## SrZn2Sb2 (space group P-3m1), at 1 GPa
DFT-PBE results
remark: doubtful
density of states within about 0.2 eV of the Fermi level: 0.038 states/eV per atom

## rock-salt AsY (space group Fm$\bar{3}$m), under 3 GPa
DFT (r2SCAN) results
density of states within about 0.2 eV of the Fermi level: 0.083 states/eV per atom

## MoNb$_{2}$W$_{2}$ (space group Cm), (001) biaxial strain, ε = +1.5%
DFT (r2SCAN) results
density of states within about 0.2 eV of the Fermi level: 0.498 states/eV per atom
energy relative to the unstrained cell: 7.711 meV/atom
mean in-plane stress, positive in tension: 5.178 GPa

## TaW (space group Cmmm)
DFT (r2SCAN) results
density of states within about 0.2 eV of the Fermi level: 0.711 states/eV per atom
mean Fermi velocity: 6.612 10⁵ m/s

## Co$_{6}$NbTi (space group P4/mmm), (001) biaxial strain, ε = +1.5%
LAK results
density of states within about 0.2 eV of the Fermi level: 0.614 states/eV per atom

## HfMo$_{2}$ScW$_{2}$ (space group Imm2)
LAK results
density of states within about 0.2 eV of the Fermi level: 0.644 states/eV per atom

## SrCoSO (space group Cmcm), on the lattice of BaCoSO
DFT-PBE results
remark: doubtful
density of states within about 0.2 eV of the Fermi level: 0.414 states/eV per atom

## RuSiV (space group P$\bar{6}$2m)
DFT-PBE results
density of states within about 0.2 eV of the Fermi level: 1.102 states/eV per atom
spin polarisation near the Fermi level: 21.75 %
largest spin moment on one atom: 0.611 μB

## Fe (space group Fm$\bar{3}$m)
DFT (r2SCAN) results
remark: doubtful
density of states within about 0.2 eV of the Fermi level: 1.593 states/eV per atom
mean Fermi velocity: 3.789 10⁵ m/s

## CoFeNiPd (space group Pmmm)
DFT-PBE results
density of states within about 0.2 eV of the Fermi level: 0.683 states/eV per atom
mean Fermi velocity: 3.361 10⁵ m/s
spin polarisation near the Fermi level: -59.07 %
largest spin moment on one atom: 2.842 μB

## As$_{2}$GaIn$_{2}$Sb (space group P3m1), uniaxial strain ∥ [0001]: +1.6%, transverse dimensions constant
DFT-PBEsol results
density of states within about 0.2 eV of the Fermi level: 0.090 states/eV per atom
energy relative to the unstrained cell: 2.249 meV/atom
uniaxial stress, positive in tension: 1.570 GPa

## Mo
optB88-vdW results
density of states within about 0.2 eV of the Fermi level: 0.642 states/eV per atom
mean Fermi velocity: 7.842 10⁵ m/s
shear modulus (Hill average): 115.0 GPa
Young's modulus (Hill average): 301.1 GPa
elastic constant C11: 459.7 GPa
elastic constant C12: 163.6 GPa
lab value: shear modulus = 125.6 GPa (bcc, polycrystal, 293 K), Young's modulus = 320 GPa (bcc, 293 K), C11 = 460 GPa (bcc, single crystal, 298 K), C12 = 176 GPa (bcc, single crystal, 298 K)